Computed values

DFT (r2SCAN) run on cubic diamond (carbon), vanadium on a lattice site, charge state +1 (remark: such values missed their lab check; one k-point can split like atoms by about 0.3 eV) finished: initial-state chemical shift of the C 1s binding energy with respect to the defect-free host, averaged over 3 atoms located 1.8 Å from the center of the defect = 0.15 eV, initial-state shift in C 1s core-electron binding energy (ΔCEBE) from its perfect-crystal value, for a single atom 2.1 Å from the defect center = -0.25 eV, initial-state chemical shift of the C 1s binding energy with respect to the defect-free host, averaged over 3 atoms located 2.2 Å from the center of the defect = 1.58 eV, initial-state chemical shift of the C 1s binding energy with respect to the defect-free host, averaged over 3 atoms located 2.5 Å from the center of the defect = 1.42 eV, initial-state chemical shift of the C 1s binding energy with respect to the defect-free host, averaged over 5 atoms located 2.7 Å from the center of the defect = 0.86 eV, initial-state chemical shift of the C 1s binding energy with respect to the defect-free host, averaged over 2 atoms located 3.6 Å from the center of the defect = 1.01 eV